DFT results

[DFT-r2SCAN] amorphous In-Zn oxide (In:Zn = 1:1), O atom (bonded to 3 In; 2.91 Å from the defect) at interstitial H (charge +1; as a hydroxyl; nearest metals In at 2.6 Å, Zn at 2.6 Å, In at 2.6 Å, In at 2.7 Å and In at 3.2 Å) (remark: not checked against measurements; a learned potential made the glass; without the cell's charged background, about 0.2 eV higher per unit of positive charge; with the core hole its sign may differ): initial-state O 1s core-level binding energy shift relative to the O average in the defect-free film = -0.21 eV, initial-state contribution to the O 1s binding energy shift, referenced to the same atom with no defect present = -0.22 eV
[one-shot HSE06 on r²SCAN+rVV10 orbitals and geometries] freestanding (011)-oriented ZrO2 thin film 8 cation layers thick, cut from the ferroelectric orthorhombic Pca2_1 phase, [001] polar axis, 1×2 in-plane cell, 1 F⁻ per 76 Å² cell added to the positive side, each paired with one F replacing O on the negative side (remark: not checked against measurements; it may have no barrier to the lower form; only metastable; the k-mesh can miss a band edge): electron affinity (EA) based on the bulk conduction band edge, on the face with positive polarisation charge = 2.41 eV
[r²SCAN+rVV10] a single Ga adatom on Al(111): nearest Al neighbor distance in the transition-state geometry of the most favorable hop = 2.59 angstrom, saddle-point height over the outermost atom of the clean surface, lowest-energy hopping path = 1.96 angstrom, unsigned Hirshfeld spin moment of the adatom in the transition state for the easiest hop = 0.00 μ_B
[TASK on r²SCAN geometries] cubic ZnS (F-43m) with In on 1.56% of the Zn sites (4.0×10²⁰ cm⁻³), periodic array of neutral dopants, at the undoped r2SCAN lattice, no spin-orbit coupling (remark: not checked against measurements; other states lie between the host-like edges): calculated E_g(doped) − E_g(undoped), taken between host-like band edges = -0.089 eV
[HSE06 on r²SCAN+rVV10 geometries] layered hexagonal phase of Al0.75Sc0.25N containing magnesium at 4.17% and zirconium at 4.17% of the cation sites, constrained to stay flat, zero stress, one Al32Sc12Zr2Mg2N48 special quasirandom structure (SQS) (remark: not checked against measurements): ΔE_VBM with respect to the wurtzite phase (aligned at anion sites) = 1.11 eV, conduction band edge position relative to the wurtzite conduction band edge, aligned at the anions = -0.19 eV
[r²SCAN ΔSCF] Ti3AlC(001)–amorphous HfO2–Ti3AlC(001) junction, O atom (bonded to 3 Hf at 2.03 to 2.27 Å and 1 La at 2.28 Å; bonded to the added La; 3.4 Å into the amorphous HfO2 from the electrode's outer plane) at La on Hf's site (2.7 Å into the amorphous HfO2 from the electrode's outer plane) in a stack (remark: atoms' shifts narrowly missed their lab check; one small model of the interface; the stack's own moments are left out; the shift's zero is unsure by a few tenths of an eV): O 1s core-level shift relative to the mean binding energy 3 to 5.5 Å from the metal in defect-free amorphous HfO2 = -0.28 eV
[ωB97X-D3(BJ)] gas-phase reaction CoCp(CO)2 + C6H5OH → Co(OC6H5)(CO)2 + CpH, second reactant: a molecular model of a phenolic hydroxyl; surface modeled: an oxidised carbon mask, or a resist (remark: a ground state's spin is unsure): S(products) − S(reactants) at 298 K and 1 bar = 38.7 J/(mol K)
[DFT-r2SCAN] ZrSiO4 (zirconium silicate) (space group I4_1/amd, tetragonal), P_Si–V_O pair, charge +1, atom: P with 3 O at 1.60 Å, part of the defect: ground-state q_Bader(P) = 2.30 e
[PBEsol on r²SCAN geometries] an extra Bi atom in amorphous Ir45Ta55, relaxed from the largest voids, mean over sites (remark: not checked against measurements; a learned potential made the glass): solution energy with respect to elemental bulk Bi = 1.99 eV, solution energy at the transition state of the lowest-barrier hop (bulk Bi reference) = 3.61 eV
[PBE0-D3(BJ)/SMD//B3LYP-D4] Ga-O bond cleavage by H3PO4 in aqueous solution in Ga(OH)2(H2O)-OIn(OH)2(H2O) (a cluster model for In, Ga, Zn or Sn oxides such as IGZO or ITO), explicit solvation by 3 further H2O, 1 mol dm⁻³ etchant, mechanism in which the metal first coordinates the new ligand (remark: this method missed its lab check; the metal has fewer neighbors than in many solids, so may react far more easily than its film; the metal may hold too few waters; ωB97M-V's barriers on metals are below measured ones; forms with a further bridge, which can be much lower, were left out): log10 k (Eyring, per bond, k in s⁻¹, 25 °C, 1 M etchant) = 4.4
[r²SCAN on r²SCAN+rVV10 geometries] bare monoclinic HfO2(001), Cl atom (bonded to Cl, and to Hf of the surface) of intact adsorbed Cl2, coverage 0.95 per nm² (remark: the surface is metastable, as it has a lower form; partly dissociated, with a bond stretched by over 18%; at best metastable, as a reacted form is lower; a bond of the surface opens): Bader atomic charge q(Cl) in the electronic ground state = -0.41 e, final-state partial charge on Cl from Bader analysis, including the charge of the core hole = 0.13 e, increase in the adsorbate's Bader electron population with the core hole (an overestimate of the charge transfer) = 0.41
[DFT-r2SCAN] N-decorated O vacancy near the interface of amorphous HfO2 on amorphous SiO2, 2.0 Å into the a-HfO2 from interface 1 (remark: one site in one model; shallow levels aren't counted; the passivant doesn't stay bonded at the defect; the defect moves or rebonds away from this site; a nearby site is lower; a lower state of another sort isn't counted; includes a wider rearrangement of the stack; a more oxidized form may be more stable): stable charge state at the a-HfO2 VBM = 5 e, equilibrium defect charge in the n-type limit, E_F = E_C of amorphous HfO2 = -1 e